Calculations on ZrCl4 adsorbed on the hydroxylated (0001) surface of α-Al2O3 carrying 5.1 terminal and 5.1 bridging OH per nm² (associative (non-dissociative) adsorption at 0.73 nm⁻²) with r2SCAN+rVV10 (remark: a bond of the surface opens) yield a surface deformation energy of 0.81 eV, an adsorbate deformation energy of 1.11 eV, an interaction energy of the strained adsorbate and surface in the distortion/interaction analysis of -3.98 eV, a change in nonlocal dispersion energy on adsorption of -0.51 eV, a ZPE change on adsorption of 0.03 eV and a highest harmonic wavenumber of the adsorbate of 370 1/cm.